DFT results

Task: estimate the r2SCAN+rVV10 result for Rb2Pb2Se3 [I213, cubic].
Answer: ionisation energy of a hydrogen-like donor 81.7 meV, aB* of a hydrogen-like donor 9.3 Å and static permittivity εs in the screened Coulomb potential of a point charge 9.7

Q: What does r2SCAN give for Tm2V2O7 [Fd-3m, cubic]?
A: The density is 7.56 g/cm³, the energy relative to competing phases is 43 meV atom⁻¹ and the density of states at the Fermi energy is 0.06 per eV per atom.

Q: What does the study of a defect (r2SCAN, against HSE06's band edges) give for Mg_i in vysotskite (palladium sulfide)?
A: The defect formation enthalpy at mid-gap EF under the growth conditions most favourable to the defect is 0.89 eV and the formation energy of the interstitial with the Fermi level at midgap, referenced to the pure element is -1.61 eV.

Q: What does r2SCAN+rVV10 give for AgC2O2 [P21/c, monoclinic]?
A: The K0 is 43 GPa.

Task: estimate the r2SCAN+rVV10 result for BaBiO3 [Pm-3m].
Answer: K0 127 GPa
As measured, BaBiO3 (C2/m) has a bulk modulus of 157 GPa (high-pressure X-ray diffraction).

Task: estimate the RPBE result for the (6-2-45) face of Pd3S8 [R-3, rhombohedral] (remark: perhaps lowered by a distortion).
Answer: surface energy 0.1 J m⁻²

Q: What does r2SCAN give for the (001) face of CoNi7Si8 [P-1, triclinic] (spin polarisation off)?
A: The electron work function is 4.8 eV.

Q: What does r2SCAN+rVV10 give for LaBi3S6 [P21/m]?
A: The density is 6.13 g/cm³, the energy relative to competing phases is 3 meV atom⁻¹ and the E_coh per atom is 4.01 eV per atom.

Task: estimate the HSE06 result for SmIO5 [C2/c, monoclinic] (remark: 4f levels left out).
Answer: calculated Eg (direct) 3.37 eV and calculated band gap including spin-orbit coupling 3.18 eV

Task: estimate the r2SCAN+rVV10 result for VNi6Al [Fm-3m, cubic] (remark: the magnetic order is undecided).
Answer: maximum magnetic moment on an individual atom 0.27 μB, spontaneous magnetization 0.02 T, absolute DOS spin polarization at EF 50 % and energy gain of the FM state over the most stable alternative spin configuration 1 meV per magnetic atom

Task: estimate the r2SCAN result for WMo3 [Fm-3m, cubic].
Answer: K0 285 GPa

Task: estimate the PBEsol result for Ag8Al7HfTe16 [I-4, tetragonal].
Answer: K0 49 GPa